First-principles data

| Crystal | Symmetry | Method | a-axis length [Å] | Length of lattice vector c [Å] | experimental value |
|---|---|---|---|---|---|
| GeAs2Te4 | R-3m, rhombohedral | r2SCAN+rVV10 | 4.084 | 40.37 | a = 4.083, c = 40.38 Å (trigonal) |